Calculated properties

Compound, System, Functional, Isotropic part of the nitrogen-14 hyperfine tensor [MHz], ¹⁴N dipolar HFCC A_dip (A∥ = A_iso + 2A_dip) [MHz], ¹⁴N NQCC [MHz], Asymmetry parameter η, Spin-up minus spin-down electron count in the atom's Voronoi cell [electrons], Spin-up minus spin-down s occupation in the atom's PAW sphere [electrons]
aluminium nitride, "osmium replacing aluminum, charge 0, spin 1/2, about Cs symmetry, nucleus: N with 3 Al at 1.86 to 1.88 Å and 1 Os at 2.00 Å, 2.0 Å from the atom with the most spin", HSE06 hybrid DFT, 2.96, 3.07, -1.21, 0.11, 0.048, 0.001